MgBe₂As₂ in P3̄m1, neutral missing Be atom, 45-atom cell by r²SCAN → calculated maximum bandgap in the neighbourhood of the Fermi energy 0.793 eV, calculated gap between the highest occupied and lowest unoccupied levels 0.000 eV